{"formula": "VNb2N3", "sg": "P-6m2", "xc": "GGA-PBEsol", "volume [Å^3/atom]": 9.9}